Calculated properties

Crystal & Symmetry & System & Method & Result \\
\hline
Ta₂Ge & I4/mcm & neutral N interstitial, 24-atom cell & r2SCAN & density of states within about 0.4 eV of the Fermi level 0.524 states/eV per atom \\
LaIr2Al3 & P6/mmm & - & r2SCAN & density of states within about 0.4 eV of the Fermi level 0.534 states/eV per atom \\
Ga₇N₃Sb₂As₂ & P1 & - & PBEsol & density of states within about 0.4 eV of the Fermi level 0.115 states/eV per atom; energy of mixing from Ga7N3As4 and Ga7N3Sb4 in the R3 structure 17.10 meV/atom \\
Sr₃Ti₂RuO₉ & Cmmm & Nb dopant on a Ti site, 1 in 4 & r2SCAN+D3(BJ)-ATM & density of states within about 0.4 eV of the Fermi level 0.120 states/eV per atom; net spin moment of the cell 3 μB; largest spin moment on one atom 1.012 μB \\
La₂CoPdC & P4/mmm & Zn dopant on a Pd site, 1 in 6 & r2SCAN & density of states within about 0.4 eV of the Fermi level 0.518 states/eV per atom \\
Ag₄Cu₂Al₇In & Cm & middle pair & PBEsol & density of states within about 0.4 eV of the Fermi level 0.349 states/eV per atom; interaction energy of the pair (negative for attraction) 0.027 eV \\
Hf₇TiC₈ & C2/m & neutral Ti antisite on the Hf site (site 1 of 4), 32-atom cell & r2SCAN & density of states within about 0.4 eV of the Fermi level 0.131 states/eV per atom \\
MgScTiS₄ & Imma & - & HSE06 & density of states within about 0.4 eV of the Fermi level 0.003 states/eV per atom; largest spin moment on one atom 0.873 μB \\
Ca₂Ir₅B₄ & Fmmm & - & HSE06 & density of states within about 0.4 eV of the Fermi level 0.247 states/eV per atom \\
r-TiAl₂ & - & - & LDA & density of states within about 0.4 eV of the Fermi level 0.450 states/eV per atom \\
Sr₅In₃ & Fmmm & - & r2SCAN+rVV10 & density of states within about 0.4 eV of the Fermi level 0.980 states/eV per atom \\
C49 zirconium disilicide & - & - & LDA & density of states within about 0.4 eV of the Fermi level 0.252 states/eV per atom \\
Pd₂Ge & P31m & Bi dopant on a Pd site (11-fold site), 1 in 18 & r2SCAN+SOC & density of states within about 0.4 eV of the Fermi level 0.241 states/eV per atom \\
Zr2Cu2GeSiP2 & P-4m2 & W substituting for Zr, 1 in 8 & r2SCAN & density of states within about 0.4 eV of the Fermi level 0.262 states/eV per atom \\
SrCo3B2 & P6/mmm & neutral Co vacancy, 36-atom cell & r2SCAN+rVV10 & density of states within about 0.4 eV of the Fermi level 0.411 states/eV per atom \\
ZrFe4P2 & P42/mnm & neutral Fe-on-Zr antisite, 28-atom cell & optB88-vdW & density of states within about 0.4 eV of the Fermi level 0.942 states/eV per atom; spin polarisation near the Fermi level -16.39 %; net spin moment of the cell 28.78 μB; largest spin moment on one atom 2.936 μB \\
rock salt scandium monoselenide & Fm-3m & Re dopant on a Sc site, 1 in 16 & rev-vdW-DF2 & density of states within about 0.4 eV of the Fermi level 0.583 states/eV per atom \\
BaNb₇O₉ & P4/mmm & Cd dopant on a Nb site (site 3 of 3), 7.14% Cd & r2SCAN+SOC & density of states within about 0.4 eV of the Fermi level 0.275 states/eV per atom \\
ZrGe2 & P21/m & - & mBEEF & density of states within about 0.4 eV of the Fermi level 0.279 states/eV per atom \\
Ti8CN4 & P-4m2 & W substituting for Ti (site 1 of 4), 1 in 16 & r2SCAN+rVV10 & density of states within about 0.4 eV of the Fermi level 0.528 states/eV per atom \\
Fe4Pd3Pt2 & Imm2 & - & r2SCAN & density of states within about 0.4 eV of the Fermi level 0.682 states/eV per atom; spin polarisation near the Fermi level -52.77 % \\
full-Heusler FeCo₂Ga & - & Si dopant on a Co site, 1 in 16 & r2SCAN & density of states within about 0.4 eV of the Fermi level 0.400 states/eV per atom; spin polarisation near the Fermi level -12.85 %; net spin moment of the cell 41.31 μB; largest spin moment on one atom 3.007 μB \\
InSbS2 & R-3m & - & r2SCAN & density of states within about 0.4 eV of the Fermi level 0.163 states/eV per atom \\
TaPt₄ & C2/m & neutral N interstitial, 30-atom cell & r2SCAN+D3(BJ)+SOC & density of states within about 0.4 eV of the Fermi level 0.753 states/eV per atom \\